Calculated properties

Formula & Symmetry & Theory & Average bond length from Ni to its 4 closest atoms [angstrom] \\
\hline
Ca3Pt3NiPd2Ge6 & F222 & DFT-PBEsol & 2.359 \\
KNiCl3 & C2/m & DFT-PBEsol & 2.198 \\